DFT results

[HSE06@PBE] cubic BaSnO3 (Pm-3m), -0.5% uniaxial strain along [001]: calculated band gap = 2.54 eV; vs lab value: unstrained BaSnO3 (perovskite, Pm-3m): band gap 3.1 eV
[HSE06@PBE] In₅Ga₃Te₈ (C2, no. 5): calculated band gap = 0.47 eV
[GGA-PBE] PbSn₃O₄ (Cm, no. 8), external pressure of 1 GPa: calculated band gap = 1.26 eV
[GGA-PBEsol] Hf₄TaN₅ (I4/mmm, no. 139): calculated band gap = 0.00 eV